Calculated properties

Cu2In3 in P-3m1 | r2SCAN | density 8.140 g cm⁻³ | mean nearest-neighbour distance 2.712 Å | cell length a 4.508 Å | c 5.467 Å | average Cu-site bond length (11 nearest neighbors) 2.856 Å
NbRu5Al4 in P4/mmm | r2SCAN | density 8.468 g cm⁻³ | mean nearest-neighbour distance 2.603 Å | cell length a 3.043 Å | c 14.96 Å | average Nb-site bond length (8 nearest neighbors) 2.653 Å
InNi2Ag in P63/mmc | r2SCAN | density 9.358 g cm⁻³ | mean nearest-neighbour distance 2.490 Å | cell length a 4.285 Å | c 7.588 Å | average Ag-site bond length (6 nearest neighbors) 2.571 Å
orthorhombic copper germanate in Pmma | r2SCAN+rVV10 (remark: not the ground state) | density 5.251 g cm⁻³ | mean nearest-neighbour distance 1.789 Å; vs experiment: density 5.11 g/cm³